Calculated properties

4H-silicon carbide, C-H pair (C_{Si}–Hᵢ), 4H polytype, charge 0, spin 1/2, on the hexagonal site of Si, about Cs symmetry, nucleus: C with 3 C at 1.57 Å and 1 H at 1.65 Å, part of the defect and with the most spin | HSE06 | principal ¹³C hyperfine value (smallest in size) 41.8 MHz | principal ¹³C hyperfine value (middle in size) 41.9 MHz | principal ¹³C hyperfine value (largest in size) 226 MHz | core-polarization part of the isotropic ¹³C hyperfine coupling -74.2 MHz